Crystal; Space group; System; Functional; Remark; Result
SrRuSi2; -; (010) film, about 8 Å thick (on the ordered crystal's own axes), with Co for the outermost Ru; DFT-HSE06; -; workfunction 3.22 eV
AsP3; Cm; sheet, 4 layers; MVS; -; calculated E_g 0.54 eV
Y4Sc2O9 (yttrium scandium oxide); C2/m; neutral point defect V_Sc, pure-element reservoirs, 30-atom supercell; DFT-PBEsol; -; ΔE_f 10.62 eV
GaAl5N3P3; P3m1; point defect Hg_Ga, sublattice concentration 1/4; DFT-HSE06; -; calculated occupied-unoccupied gap 0.000 eV
CaMo2O4 (calcium molybdenum oxide); Imma; -; rev-vdW-DF2; -; highest spin magnetic moment among all atomic sites 1.696 μB
Au3Ag3Ga intermetallic; P63/m; point defect Ge_Ga, sublattice concentration 1/4; DFT-r2SCAN; doubtful; ΔE_sub 0.64 eV
Ge2Mg2SeS2Te; Cm; -; DFT-PBEsol; -; mean atomic volume 21.0 Å^3/atom
diiron silicide(10-10) slab; P-62m; film thickness 16.7 Å; DFT-r2SCAN; -; γ_surf 2.26 J/m2
ScAgF4; P21/c; (010) surface, 12.9 Å film; DFT-r2SCAN; -; γ_surf 0.68 J/m2
TiTaCu intermetallic; P4/nmm; (100) face, film thickness 9.5 Å; DFT-PBEsol; -; workfunction 3.72 eV
Ga3Al4N7 (gallium aluminum nitride); R-3m; -; PET-OMat-S (machine-learned potential); -; ΔH_f -0.73 eV/atom
BaSrCaTcO6; I-4; -; DFT (LDA); -; near-Fermi-level density of states (DOS, window half-width ≈ 0.4 eV) 0.522 states/eV per atom